Relaxed structures from a DFT study of interstitial H near the interface of pseudomorphic Al0.5Ga0.5N on GaN(0001)

They can include metastable forms and reference structures, such as a clean host or a free molecule. Learned potentials proposed many of the starting structures, and made any amorphous part.

A periodic cell (Al40Ga120HN160, charge +1), relaxed in r2SCAN:
321
Lattice="12.7344 0 0 0 11.0283 0 0 0 25.6158" pbc="T T T"
N 3.21 1.849 0.654
N 6.369 1.843 0.719
N 9.521 1.849 0.654
N 1.614 4.614 0.654
N 4.78 4.598 0.721
N 7.954 4.595 0.675
N 11.121 4.616 0.699
N 12.733 7.348 0.675
N 3.193 7.352 0.719
N 6.366 7.352 0.677
N 9.545 7.352 0.719
N 1.6 10.08 0.699
N 4.775 10.111 0.676
N 7.96 10.113 0.722
N 11.135 10.078 0.654
N 0.002 1.839 0.814
Ga 11.055 0.869 1.241
Ga 1.68 0.875 1.256
Ga 4.786 0.915 1.333
Ga 7.949 0.921 1.345
Ga 3.188 3.679 1.328
Ga 6.373 3.681 1.345
Ga 9.536 3.679 1.328
Ga 0.006 3.776 1.256
Ga 1.596 6.446 1.332
Ga 4.786 6.435 1.345
Ga 7.949 6.429 1.333
Ga 11.139 6.451 1.344
Ga 3.203 9.183 1.344
Ga 6.362 9.186 1.333
Ga 9.542 9.182 1.345
Ga 12.729 9.18 1.327
N 1.629 0.9 3.245
N 11.101 0.895 3.235
Ga 12.73 1.836 3.199
N 0.001 3.719 3.245
N 4.771 0.92 3.293
N 7.962 0.922 3.301
N 3.178 3.674 3.289
N 6.369 3.677 3.3
N 9.552 3.674 3.289
N 1.59 6.431 3.293
N 4.777 6.434 3.3
N 7.957 6.432 3.293
N 11.144 6.434 3.3
N 3.183 9.193 3.3
N 6.365 9.19 3.293
N 9.554 9.192 3.3
N 12.732 9.192 3.288
Ga 3.19 1.845 3.937
Ga 6.366 1.839 3.933
Ga 9.544 1.845 3.937
Ga 1.601 4.598 3.937
Ga 4.777 4.597 3.932
Ga 7.957 4.597 3.936
Ga 11.133 4.598 3.934
Ga 0.001 7.351 3.936
Ga 3.186 7.352 3.932
Ga 6.368 7.353 3.936
Ga 9.547 7.351 3.932
Ga 1.589 10.1 3.934
Ga 4.778 10.11 3.936
Ga 7.957 10.109 3.933
Ga 11.145 10.101 3.937
H 0.013 1.846 5.133
N 3.18 1.837 5.891
N 6.367 1.84 5.888
N 9.556 1.837 5.89
N 1.588 4.595 5.891
N 4.772 4.593 5.889
N 7.963 4.593 5.89
N 11.147 4.594 5.889
N 0.001 7.357 5.891
N 3.184 7.352 5.888
N 6.368 7.351 5.891
N 9.55 7.352 5.888
N 1.592 10.114 5.889
N 4.776 10.111 5.891
N 7.959 10.11 5.889
N 11.143 10.114 5.89
N 0.002 1.84 6.142
Ga 4.783 0.919 6.531
Ga 7.952 0.918 6.53
Ga 3.184 3.677 6.536
Ga 6.367 3.677 6.53
Ga 9.551 3.677 6.536
Ga 1.595 6.441 6.531
Ga 4.777 6.432 6.53
Ga 7.958 6.432 6.53
Ga 11.139 6.441 6.531
Ga 0.001 9.192 6.537
Ga 3.189 9.185 6.531
Ga 6.368 9.189 6.53
Ga 9.545 9.185 6.53
Ga 1.648 0.887 6.595
Ga 11.089 0.889 6.591
Ga 0 3.741 6.595
N 1.602 0.913 8.526
N 4.775 0.921 8.483
N 7.959 0.92 8.485
N 11.133 0.914 8.521
N 0 3.688 8.526
N 3.182 3.676 8.487
N 6.367 3.676 8.484
N 9.553 3.676 8.487
N 1.593 6.434 8.484
N 4.775 6.433 8.484
N 7.959 6.433 8.482
N 11.141 6.434 8.486
N 0 9.192 8.488
N 3.183 9.19 8.485
N 6.367 9.191 8.482
N 9.551 9.19 8.485
Ga -0.001 1.838 9.145
Ga 3.195 1.843 9.142
Ga 6.366 1.838 9.126
Ga 9.543 1.842 9.141
Ga 1.601 4.603 9.143
Ga 4.776 4.596 9.126
Ga 7.959 4.597 9.123
Ga 11.133 4.602 9.145
Ga 0.001 7.352 9.125
Ga 3.185 7.352 9.126
Ga 6.368 7.353 9.121
Ga 9.547 7.352 9.126
Ga 1.593 10.098 9.145
Ga 4.777 10.11 9.123
Ga 7.957 10.109 9.125
Ga 11.141 10.1 9.141
N 3.188 1.841 11.088
N 6.365 1.837 11.08
N 9.55 1.841 11.086
N 12.732 1.837 11.093
N 1.597 4.598 11.088
N 4.773 4.594 11.08
N 7.961 4.596 11.075
N 11.137 4.596 11.093
N 0.002 7.353 11.077
N 3.182 7.351 11.081
N 6.369 7.354 11.073
N 9.548 7.351 11.081
N 1.589 10.105 11.093
N 4.777 10.111 11.075
N 7.957 10.109 11.08
N 11.145 10.107 11.087
Ga 1.595 0.919 11.719
Ga 4.776 0.917 11.727
Ga 7.958 0.919 11.716
Ga 11.139 0.917 11.729
Ga 0.001 3.679 11.719
Ga 3.185 3.677 11.731
Ga 6.369 3.677 11.712
Ga 9.545 3.677 11.731
Ga 1.591 6.435 11.728
Ga 4.777 6.434 11.711
Ga 7.956 6.432 11.721
Ga 11.143 6.437 11.717
Ga 3.188 9.19 11.716
Ga 6.365 9.189 11.721
Ga 9.549 9.19 11.716
Ga 12.732 9.186 11.732
N 1.624 0.938 13.668
N 4.745 0.901 13.689
N 7.99 0.938 13.665
N 11.111 0.901 13.691
N 0.032 3.696 13.668
N 3.153 3.659 13.692
N 6.399 3.695 13.663
N 9.519 3.659 13.691
N 1.561 6.417 13.69
N 7.928 6.415 13.685
N 4.807 6.452 13.661
N 11.174 6.453 13.667
N 3.216 9.209 13.665
N 6.336 9.173 13.685
N 9.581 9.209 13.665
N 12.703 9.172 13.692
Ga 0.001 1.839 14.284
Al 3.185 1.839 14.272
Ga 6.369 1.84 14.282
Al 9.55 1.839 14.272
Al 1.593 4.596 14.272
Ga 4.778 4.597 14.282
Al 7.959 4.596 14.27
Ga 11.144 4.597 14.284
Al 0 7.353 14.274
Ga 3.186 7.353 14.283
Al 6.367 7.353 14.267
Ga 9.551 7.353 14.283
Ga 1.594 10.11 14.284
Al 4.777 10.11 14.27
Ga 7.959 10.11 14.282
Al 11.142 10.11 14.272
N 3.151 1.819 16.166
N 9.518 1.819 16.166
N 0.03 1.856 16.242
N 6.397 1.856 16.239
N 1.559 4.576 16.166
N 4.805 4.613 16.239
N 7.926 4.577 16.164
N 11.172 4.612 16.241
N 6.334 7.334 16.161
N 12.702 7.334 16.167
N 3.214 7.37 16.239
N 9.58 7.37 16.24
N 1.622 10.127 16.241
N 4.743 10.091 16.164
N 7.989 10.127 16.239
N 11.11 10.091 16.166
Al 1.596 0.922 16.804
Ga 4.768 0.915 16.807
Al 7.963 0.922 16.802
Ga 11.135 0.915 16.808
Al 0.004 3.679 16.804
Ga 3.176 3.672 16.808
Al 6.372 3.679 16.801
Ga 9.543 3.672 16.808
Ga 1.585 6.428 16.807
Al 4.78 6.437 16.801
Ga 7.95 6.429 16.805
Al 11.146 6.436 16.803
Al 3.188 9.194 16.802
Ga 6.359 9.185 16.805
Al 9.555 9.194 16.802
Ga 12.727 9.187 16.808
N 1.626 0.941 18.7
N 7.995 0.94 18.697
N 0.035 3.696 18.7
N 6.402 3.697 18.694
N 4.811 6.454 18.694
N 11.177 6.453 18.697
N 3.218 9.211 18.697
N 9.586 9.212 18.697
N 4.743 0.901 18.767
N 11.112 0.902 18.77
N 3.151 3.658 18.769
N 9.519 3.658 18.769
N 1.56 6.414 18.767
N 7.926 6.416 18.764
N 6.335 9.172 18.764
N 12.703 9.174 18.769
Ga 0.008 1.843 19.335
Al 3.179 1.835 19.333
Ga 6.375 1.844 19.329
Al 9.547 1.835 19.332
Al 1.587 4.593 19.333
Ga 4.784 4.601 19.329
Al 7.954 4.594 19.329
Ga 11.151 4.6 19.333
Al 12.73 7.35 19.328
Ga 3.192 7.357 19.329
Al 6.363 7.35 19.33
Ga 9.557 7.357 19.329
Ga 1.6 10.115 19.333
Al 4.772 10.107 19.329
Ga 7.965 10.114 19.329
Al 11.138 10.108 19.333
N 3.147 1.816 21.23
N 9.517 1.816 21.229
N 1.554 4.574 21.23
N 7.922 4.576 21.222
N 6.332 7.332 21.223
N 12.699 7.332 21.22
N 4.742 10.088 21.221
N 11.106 10.092 21.229
N 0.031 1.857 21.305
N 6.399 1.858 21.291
N 4.809 4.615 21.292
N 11.176 4.613 21.3
N 3.217 7.37 21.292
N 9.581 7.371 21.291
N 1.624 10.13 21.3
N 7.988 10.127 21.291
Ga 9.538 3.674 21.85
Ga 12.726 9.183 21.849
Al 1.596 0.923 21.865
Ga 4.771 0.912 21.852
Al 7.96 0.92 21.854
Ga 11.135 0.915 21.861
Al 0.004 3.678 21.865
Ga 3.179 3.674 21.85
Al 6.372 3.679 21.857
Ga 1.584 6.433 21.852
Al 4.781 6.436 21.858
Ga 7.949 6.429 21.856
Al 11.146 6.44 21.854
Al 3.192 9.192 21.854
Ga 6.359 9.184 21.857
Al 9.55 9.192 21.854
N 1.625 0.942 23.776
N 4.746 0.897 23.813
N 7.99 0.937 23.75
N 11.111 0.901 23.841
N 0.036 3.694 23.776
N 3.156 3.66 23.811
N 6.403 3.697 23.755
N 9.51 3.66 23.811
N 1.559 6.419 23.813
N 7.923 6.414 23.819
N 4.813 6.455 23.756
N 11.177 6.46 23.751
N 3.226 9.209 23.751
N 6.333 9.17 23.82
N 9.581 9.209 23.75
N 12.7 9.165 23.811
Ga 0.005 1.841 24.391
Al 3.197 1.844 24.371
Ga 6.372 1.842 24.379
Al 9.532 1.844 24.371
Al 1.604 4.604 24.371
Ga 4.785 4.601 24.381
Al 7.952 4.597 24.389
Ga 11.131 4.609 24.36
Al 12.732 7.348 24.386
Ga 3.194 7.355 24.379
Al 6.365 7.352 24.391
Ga 9.55 7.356 24.379
Ga 1.6 10.094 24.36
Al 4.776 10.108 24.389
Ga 7.961 10.112 24.38
Al 11.137 10.091 24.371

A periodic cell (Al40Ga120HN160, charge +1), relaxed in r2SCAN:
321
Lattice="12.7344 0 0 0 11.0283 0 0 0 25.6158" pbc="T T T"
N 9.548 1.84 0.674
N 6.395 1.85 0.699
N 12.708 1.851 0.699
N 1.565 4.614 0.654
N 4.8 4.616 0.699
N 7.96 4.596 0.675
N 11.14 4.598 0.721
N 3.184 7.35 0.72
N 6.372 7.351 0.674
N 9.552 7.355 0.722
N 12.724 7.351 0.674
N 1.587 10.081 0.699
N 4.778 10.078 0.655
N 7.961 10.113 0.721
N 11.139 10.111 0.676
N 3.181 1.838 0.754
Ga 4.851 0.869 1.241
Ga 3.177 3.768 1.241
Ga 1.514 0.875 1.256
Ga 7.978 0.921 1.343
Ga 11.122 0.915 1.331
Ga 6.38 3.685 1.338
Ga 9.544 3.675 1.331
Ga 12.729 3.685 1.339
Ga 1.576 6.445 1.331
Ga 7.957 6.429 1.332
Ga 11.142 6.436 1.344
Ga 4.788 6.451 1.343
Ga 3.187 9.186 1.339
Ga 6.375 9.176 1.331
Ga 9.555 9.192 1.344
Ga 12.715 9.177 1.331
N 1.56 0.902 3.246
N 4.811 0.897 3.235
Ga 3.188 1.842 3.22
N 3.181 3.72 3.235
N 7.959 0.922 3.3
N 11.142 0.92 3.293
N 0.004 3.676 3.296
N 6.365 3.676 3.296
N 9.548 3.675 3.292
N 1.589 6.432 3.292
N 4.776 6.435 3.299
N 7.956 6.432 3.292
N 11.143 6.434 3.3
N -0.001 9.191 3.292
N 3.184 9.195 3.296
N 6.363 9.191 3.292
N 9.552 9.192 3.3
Ga 6.374 1.845 3.933
Ga 9.551 1.84 3.935
Ga 12.726 1.845 3.934
Ga 1.581 4.6 3.936
Ga 4.784 4.599 3.933
Ga 7.961 4.598 3.935
Ga 11.138 4.597 3.932
Ga 3.182 7.351 3.932
Ga 6.37 7.353 3.935
Ga 9.549 7.352 3.932
Ga 12.731 7.353 3.935
Ga 1.592 10.1 3.934
Ga 4.774 10.1 3.936
Ga 7.959 10.109 3.932
Ga 11.141 10.11 3.936
H 3.161 1.828 5.139
N 0.002 1.836 5.889
N 6.36 1.836 5.888
N 9.549 1.84 5.889
N 1.595 4.594 5.89
N 4.768 4.594 5.888
N 7.954 4.593 5.89
N 11.144 4.592 5.888
N 3.181 7.356 5.889
N 6.366 7.352 5.889
N 9.549 7.351 5.888
N 12.732 7.352 5.889
N 1.589 10.114 5.889
N 4.774 10.114 5.89
N 7.956 10.11 5.889
N 11.141 10.11 5.891
N 3.179 1.837 6.147
Ga 7.963 0.918 6.53
Ga 11.133 0.918 6.531
Ga 6.365 3.677 6.535
Ga 9.549 3.678 6.53
Ga 12.731 3.676 6.536
Ga 1.587 6.441 6.531
Ga 4.776 6.44 6.531
Ga 7.959 6.432 6.529
Ga 11.138 6.431 6.529
Ga 3.181 9.191 6.537
Ga 6.371 9.186 6.53
Ga 9.548 9.188 6.529
Ga 12.727 9.185 6.531
Ga 1.531 0.885 6.598
Ga 4.828 0.888 6.592
Ga 3.182 3.741 6.592
N 1.578 0.912 8.528
N 4.782 0.913 8.521
N 7.955 0.92 8.485
N 11.14 0.92 8.483
N -0.001 3.675 8.489
N 3.181 3.688 8.522
N 6.362 3.675 8.489
N 9.548 3.676 8.482
N 1.589 6.433 8.483
N 4.773 6.433 8.485
N 7.957 6.433 8.481
N 11.139 6.432 8.484
N 3.18 9.192 8.489
N 6.364 9.19 8.482
N 9.548 9.191 8.484
N 12.732 9.19 8.483
Ga 3.182 1.839 9.142
Ga 6.373 1.841 9.144
Ga 9.549 1.839 9.123
Ga 12.72 1.841 9.146
Ga 1.582 4.603 9.142
Ga 4.78 4.601 9.144
Ga 7.959 4.597 9.123
Ga 11.137 4.595 9.125
Ga 3.18 7.35 9.128
Ga 6.368 7.353 9.123
Ga 9.547 7.352 9.123
Ga 12.73 7.352 9.123
Ga 1.585 10.097 9.146
Ga 4.776 10.1 9.142
Ga 7.956 10.109 9.125
Ga 11.14 10.11 9.123
N 3.183 1.839 11.087
N 6.365 1.838 11.092
N 9.55 1.839 11.074
N 12.726 1.839 11.093
N 1.588 4.598 11.087
N 4.773 4.596 11.092
N 7.959 4.596 11.074
N 11.137 4.594 11.08
N 3.179 7.35 11.082
N -0.001 7.353 11.075
N 6.367 7.354 11.075
N 9.546 7.351 11.078
N 1.587 10.104 11.094
N 4.775 10.107 11.087
N 7.954 10.108 11.079
N 11.142 10.111 11.074
Ga 1.589 0.919 11.719
Ga 4.772 0.917 11.729
Ga 7.96 0.919 11.716
Ga 11.135 0.917 11.727
Ga 3.179 3.677 11.729
Ga 6.369 3.679 11.72
Ga 9.546 3.675 11.722
Ga 12.73 3.679 11.72
Ga 1.586 6.435 11.728
Ga 4.775 6.437 11.717
Ga 7.955 6.432 11.721
Ga 11.14 6.434 11.711
Ga 3.183 9.188 11.721
Ga 6.366 9.188 11.726
Ga 9.549 9.191 11.71
Ga 12.726 9.187 11.727
N 1.621 0.937 13.667
N 4.742 0.901 13.691
N 7.989 0.937 13.665
N 11.108 0.901 13.689
N 0.029 3.695 13.668
N 3.15 3.659 13.691
N 6.397 3.695 13.668
N 9.517 3.658 13.686
N 1.559 6.417 13.69
N 7.926 6.415 13.685
N 4.805 6.453 13.666
N 11.172 6.452 13.661
N 3.213 9.208 13.669
N 6.335 9.172 13.688
N 9.58 9.209 13.661
N 12.7 9.172 13.689
Al 3.182 1.838 14.272
Ga 6.367 1.839 14.284
Al 9.549 1.839 14.27
Ga 12.733 1.839 14.284
Al 1.59 4.596 14.272
Ga 4.775 4.597 14.284
Al 7.958 4.596 14.27
Ga 11.141 4.597 14.282
Ga 3.183 7.353 14.286
Al 6.366 7.353 14.27
Ga 9.55 7.353 14.279
Al 12.732 7.352 14.27
Ga 1.59 10.11 14.284
Al 4.774 10.109 14.272
Ga 7.959 10.11 14.282
Al 11.14 10.109 14.27
N 3.149 1.819 16.166
N 9.516 1.819 16.164
N 0.028 1.856 16.241
N 6.395 1.856 16.24
N 1.557 4.576 16.166
N 4.803 4.612 16.241
N 7.924 4.577 16.164
N 11.17 4.613 16.239
N 6.332 7.333 16.164
N 12.7 7.333 16.164
N 3.211 7.37 16.242
N 9.579 7.37 16.236
N 1.619 10.127 16.241
N 4.741 10.091 16.166
N 7.987 10.127 16.239
N 11.108 10.091 16.163
Al 1.594 0.922 16.804
Ga 4.766 0.915 16.808
Al 7.961 0.922 16.802
Ga 11.133 0.915 16.806
Al 0.002 3.679 16.803
Ga 3.174 3.672 16.808
Al 6.37 3.679 16.803
Ga 9.541 3.672 16.805
Ga 1.581 6.428 16.807
Al 4.778 6.436 16.803
Ga 7.95 6.429 16.805
Al 11.144 6.436 16.801
Al 3.186 9.194 16.804
Ga 6.357 9.186 16.806
Al 9.553 9.193 16.8
Ga 12.725 9.186 16.806
N 1.626 0.94 18.699
N 7.992 0.94 18.696
N 0.034 3.696 18.699
N 6.4 3.696 18.698
N 4.809 6.453 18.697
N 11.175 6.454 18.694
N 3.217 9.213 18.699
N 9.584 9.21 18.694
N 4.741 0.902 18.769
N 11.109 0.901 18.766
N 3.15 3.657 18.769
N 9.517 3.658 18.764
N 1.558 6.414 18.767
N 7.926 6.415 18.764
N 6.333 9.173 18.766
N 12.701 9.172 18.766
Ga 0.006 1.842 19.333
Al 3.178 1.836 19.335
Ga 6.373 1.842 19.332
Al 9.545 1.837 19.328
Al 1.587 4.593 19.333
Ga 4.78 4.599 19.332
Al 7.954 4.594 19.328
Ga 11.147 4.601 19.329
Al 6.362 7.35 19.328
Al 12.727 7.35 19.329
Ga 3.189 7.357 19.328
Ga 9.557 7.357 19.33
Ga 1.597 10.115 19.333
Al 4.77 10.108 19.333
Ga 7.966 10.113 19.329
Al 11.136 10.107 19.328
N 3.147 1.818 21.233
N 9.514 1.819 21.221
N 1.557 4.574 21.229
N 7.924 4.576 21.221
N 6.332 7.332 21.221
N 12.696 7.332 21.222
N 4.74 10.092 21.229
N 11.104 10.088 21.221
N 0.031 1.855 21.299
N 6.396 1.855 21.299
N 4.803 4.613 21.299
N 11.171 4.615 21.291
N 3.214 7.371 21.29
N 9.581 7.371 21.293
N 1.621 10.13 21.3
N 7.991 10.127 21.291
Al 1.596 0.923 21.866
Ga 4.764 0.916 21.863
Al 7.965 0.92 21.854
Ga 11.129 0.912 21.852
Al -0.001 3.681 21.853
Ga 3.174 3.67 21.863
Al 6.374 3.681 21.852
Ga 9.541 3.672 21.855
Ga 1.581 6.433 21.851
Al 4.779 6.44 21.854
Ga 7.951 6.429 21.856
Al 11.144 6.436 21.858
Al 3.187 9.191 21.852
Ga 6.362 9.184 21.852
Al 9.553 9.192 21.858
Ga 12.72 9.184 21.852
N 0.029 3.701 23.748
N 6.409 3.701 23.748
N 3.219 9.206 23.748
N 1.629 0.942 23.776
N 4.738 0.901 23.84
N 7.999 0.937 23.75
N 11.103 0.897 23.813
N 3.149 3.655 23.84
N 9.516 3.656 23.818
N 1.555 6.42 23.813
N 7.926 6.414 23.818
N 4.812 6.461 23.75
N 11.175 6.454 23.755
N 6.338 9.169 23.813
N 9.585 9.211 23.756
N 12.693 9.169 23.814
Al 3.18 1.837 24.407
Ga 6.388 1.848 24.359
Al 9.547 1.838 24.387
Ga 12.722 1.848 24.359
Al 1.575 4.604 24.37
Ga 4.794 4.609 24.359
Al 7.961 4.597 24.389
Ga 11.141 4.601 24.38
Ga 3.187 7.352 24.378
Al 6.369 7.352 24.387
Ga 9.555 7.356 24.382
Al 12.726 7.351 24.387
Ga 1.592 10.095 24.359
Al 4.775 10.093 24.37
Ga 7.965 10.112 24.38
Al 11.136 10.108 24.388

A periodic cell (Al40Ga120HN160, net moment 1 μB), relaxed in r2SCAN:
321
Lattice="12.7344 0 0 0 11.0283 0 0 0 25.6158" pbc="T T T"
N 3.167 1.842 0.683
N 6.357 1.837 0.722
N 9.536 1.833 0.671
N 12.715 1.801 0.686
N 1.56 4.584 0.685
N 4.763 4.597 0.728
N 7.943 4.591 0.673
N 11.105 4.604 0.69
N 9.544 7.347 0.72
N 12.727 7.346 0.677
N 3.179 7.351 0.725
N 6.359 7.351 0.678
N 1.585 10.107 0.721
N 4.767 10.112 0.676
N 7.953 10.108 0.721
N 11.128 10.091 0.669
Ga 12.674 3.646 1.214
Ga 1.584 0.917 1.338
Ga 4.76 0.919 1.335
Ga 7.952 0.918 1.345
Ga 11.114 0.893 1.32
Ga 3.164 3.678 1.324
Ga 6.364 3.675 1.339
Ga 9.525 3.667 1.327
Ga 1.579 6.429 1.32
Ga 4.778 6.439 1.346
Ga 7.946 6.426 1.332
Ga 11.139 6.436 1.337
Ga 3.184 9.198 1.338
Ga 6.354 9.188 1.334
Ga 9.543 9.184 1.344
Ga 12.72 9.184 1.332
N 12.581 3.522 3.187
N 1.581 0.928 3.299
N 4.761 0.94 3.296
N 7.95 0.917 3.3
N 11.093 0.866 3.28
H 0.853 3.646 3.271
N 3.192 3.693 3.304
N 6.388 3.673 3.295
N 9.562 3.671 3.289
N 4.782 6.442 3.307
N 7.959 6.425 3.292
N 11.159 6.43 3.297
N 1.613 6.499 3.292
N 3.193 9.23 3.294
N 6.361 9.195 3.294
N 9.538 9.171 3.298
N 12.729 9.191 3.294
Ga 12.671 1.714 3.949
Ga 6.364 1.837 3.939
Ga 9.536 1.831 3.937
Ga 4.84 4.604 3.942
Ga 7.974 4.594 3.938
Ga 11.125 4.614 3.944
Ga 9.547 7.342 3.935
Ga 3.232 7.43 3.942
Ga 6.381 7.361 3.941
Ga 1.588 10.111 3.937
Ga 4.787 10.134 3.941
Ga 7.955 10.107 3.935
Ga 11.12 10.076 3.941
Ga 3.172 1.839 3.957
Ga 12.728 7.37 3.953
Ga 1.949 4.864 4.13
N 3.182 1.845 5.905
N 6.368 1.842 5.894
N 9.551 1.839 5.891
N 12.73 1.834 5.887
N 4.784 4.599 5.897
N 7.969 4.596 5.892
N 11.157 4.597 5.885
N 9.556 7.349 5.891
N 0.004 7.359 5.903
N 3.189 7.363 5.897
N 6.373 7.355 5.895
N 1.592 10.114 5.893
N 4.779 10.117 5.895
N 7.96 10.11 5.892
N 11.14 10.108 5.895
N 1.622 4.623 5.958
Ga 1.592 0.92 6.543
Ga 4.782 0.922 6.54
Ga 7.959 0.918 6.534
Ga 11.132 0.915 6.542
Ga 0.001 3.671 6.529
Ga 6.381 3.677 6.54
Ga 9.556 3.675 6.533
Ga 4.784 6.441 6.543
Ga 7.964 6.434 6.535
Ga 11.145 6.437 6.541
Ga 3.189 9.207 6.543
Ga 6.371 9.194 6.535
Ga 9.548 9.188 6.537
Ga 12.732 9.201 6.541
Ga 3.22 3.662 6.581
Ga 1.593 6.485 6.591
N 1.593 0.922 8.495
N 4.778 0.923 8.492
N 7.961 0.921 8.491
N 11.144 0.922 8.491
N 0.008 3.679 8.482
N 3.194 3.677 8.514
N 6.373 3.679 8.494
N 9.558 3.679 8.485
N 1.596 6.446 8.519
N 4.778 6.436 8.496
N 7.962 6.435 8.489
N 11.146 6.435 8.494
N 0.001 9.195 8.492
N 3.186 9.196 8.496
N 6.369 9.193 8.489
N 9.552 9.191 8.492
Ga 0 1.84 9.131
Ga 3.188 1.835 9.139
Ga 6.37 1.84 9.132
Ga 9.552 1.841 9.127
Ga 1.596 4.599 9.135
Ga 4.786 4.601 9.142
Ga 7.967 4.598 9.127
Ga 11.147 4.596 9.129
Ga 3.193 7.361 9.145
Ga 6.373 7.357 9.128
Ga 9.551 7.353 9.13
Ga 12.73 7.362 9.141
Ga 1.591 10.111 9.135
Ga 4.781 10.114 9.13
Ga 7.959 10.111 9.129
Ga 11.142 10.112 9.129
N 3.185 1.839 11.089
N 6.364 1.838 11.088
N 9.552 1.841 11.081
N 12.731 1.839 11.087
N 1.593 4.598 11.085
N 4.775 4.597 11.095
N 7.963 4.598 11.081
N 11.141 4.595 11.085
N 0 7.357 11.09
N 3.183 7.354 11.097
N 6.37 7.355 11.082
N 9.548 7.352 11.087
N 1.588 10.11 11.091
N 4.777 10.113 11.084
N 7.956 10.11 11.087
N 11.143 10.113 11.083
Ga 1.591 0.922 11.718
Ga 4.774 0.919 11.729
Ga 7.96 0.921 11.714
Ga 11.139 0.92 11.725
Ga 0.001 3.678 11.717
Ga 3.182 3.677 11.729
Ga 6.371 3.678 11.717
Ga 9.549 3.676 11.725
Ga 1.589 6.435 11.729
Ga 4.779 6.437 11.721
Ga 7.957 6.433 11.726
Ga 11.142 6.434 11.717
Ga 3.185 9.196 11.72
Ga 6.365 9.191 11.726
Ga 9.551 9.192 11.715
Ga 12.73 9.193 11.73
N 1.621 0.938 13.671
N 4.742 0.902 13.694
N 7.989 0.938 13.668
N 11.109 0.902 13.692
N 0.03 3.695 13.67
N 3.151 3.659 13.694
N 6.398 3.695 13.67
N 9.518 3.659 13.692
N 1.559 6.416 13.694
N 7.926 6.416 13.692
N 4.806 6.453 13.672
N 11.172 6.451 13.669
N 3.213 9.21 13.671
N 6.334 9.173 13.693
N 9.58 9.209 13.668
N 12.701 9.173 13.695
Al 3.181 1.839 14.273
Ga 6.367 1.839 14.283
Al 9.548 1.839 14.271
Ga 12.733 1.839 14.284
Al 1.59 4.596 14.273
Ga 4.775 4.596 14.284
Al 7.957 4.596 14.272
Ga 11.141 4.596 14.284
Ga 3.183 7.354 14.284
Al 6.366 7.353 14.273
Ga 9.55 7.353 14.283
Al 12.732 7.353 14.272
Ga 1.591 10.111 14.285
Al 4.774 10.11 14.273
Ga 7.958 10.111 14.282
Al 11.14 10.11 14.272
N 3.146 1.819 16.168
N 9.513 1.819 16.166
N 0.025 1.855 16.243
N 6.392 1.855 16.242
N 1.554 4.575 16.168
N 4.801 4.612 16.243
N 7.922 4.575 16.167
N 11.168 4.612 16.243
N 6.33 7.333 16.167
N 12.697 7.332 16.167
N 3.209 7.369 16.243
N 9.576 7.369 16.242
N 1.617 10.126 16.244
N 4.738 10.09 16.168
N 7.984 10.126 16.241
N 11.105 10.09 16.166
Al 1.591 0.921 16.804
Ga 4.763 0.914 16.808
Al 7.958 0.921 16.802
Ga 11.13 0.914 16.807
Al 0 3.678 16.804
Ga 3.171 3.671 16.808
Al 6.367 3.678 16.803
Ga 9.538 3.671 16.807
Ga 1.58 6.428 16.808
Al 4.775 6.435 16.804
Ga 7.946 6.428 16.807
Al 11.142 6.435 16.803
Al 3.184 9.192 16.804
Ga 6.355 9.185 16.808
Al 9.55 9.192 16.802
Ga 12.722 9.185 16.807
N 1.621 0.938 18.698
N 7.986 0.938 18.696
N 0.029 3.695 18.699
N 6.395 3.695 18.697
N 4.804 6.452 18.698
N 11.171 6.452 18.697
N 3.213 9.209 18.698
N 9.579 9.209 18.696
N 4.737 0.899 18.768
N 11.104 0.898 18.767
N 3.145 3.656 18.768
N 9.511 3.656 18.767
N 1.554 6.413 18.768
N 7.92 6.413 18.767
N 6.328 9.17 18.768
N 12.696 9.17 18.766
Ga 0.001 1.84 19.333
Al 3.173 1.835 19.332
Ga 6.368 1.841 19.333
Al 9.538 1.833 19.329
Al 1.581 4.591 19.334
Ga 4.776 4.598 19.334
Al 7.946 4.591 19.331
Ga 11.143 4.598 19.332
Al 6.356 7.348 19.333
Al 12.724 7.348 19.331
Ga 3.185 7.355 19.334
Ga 9.551 7.355 19.331
Ga 1.593 10.111 19.332
Al 4.764 10.105 19.333
Ga 7.959 10.112 19.332
Al 11.131 10.104 19.33
N 3.141 1.817 21.224
N 9.504 1.813 21.22
N 1.548 4.572 21.227
N 7.912 4.573 21.223
N 6.323 7.33 21.225
N 12.692 7.329 21.224
N 4.732 10.087 21.226
N 11.098 10.083 21.222
N 0.022 1.852 21.296
N 6.389 1.854 21.295
N 4.797 4.611 21.297
N 11.164 4.611 21.296
N 3.207 7.368 21.297
N 9.572 7.368 21.292
N 1.616 10.123 21.294
N 7.981 10.125 21.294
Al 1.591 0.917 21.856
Ga 4.758 0.912 21.861
Al 7.953 0.918 21.86
Ga 11.12 0.908 21.852
Ga 3.167 3.669 21.861
Al 6.361 3.676 21.862
Ga 9.528 3.666 21.852
Al 12.729 3.675 21.86
Ga 1.575 6.426 21.86
Al 4.772 6.434 21.863
Ga 7.941 6.426 21.859
Al 11.138 6.436 21.855
Al 3.181 9.19 21.862
Ga 6.35 9.183 21.861
Al 9.545 9.189 21.859
Ga 12.718 9.182 21.858
N 11.169 6.457 23.749
N 1.624 0.933 23.75
N 4.73 0.898 23.822
N 7.982 0.936 23.755
N 11.09 0.888 23.809
N 9.498 3.65 23.81
N 0.022 3.691 23.759
N 3.138 3.655 23.825
N 6.39 3.694 23.758
N 1.549 6.41 23.823
N 7.915 6.41 23.819
N 4.803 6.452 23.759
N 3.212 9.208 23.758
N 6.323 9.168 23.82
N 9.574 9.206 23.753
N 12.692 9.167 23.818
Al 3.171 1.834 24.394
Ga 6.362 1.838 24.385
Al 9.534 1.831 24.387
Ga 12.725 1.817 24.354
Al 1.578 4.591 24.387
Ga 4.771 4.597 24.386
Al 7.943 4.591 24.39
Ga 11.121 4.601 24.355
Al 6.357 7.349 24.394
Al 12.723 7.348 24.39
Ga 3.183 7.354 24.385
Ga 9.544 7.353 24.383
Ga 1.588 10.107 24.383
Al 4.765 10.107 24.393
Ga 7.954 10.109 24.385
Al 11.127 10.098 24.387
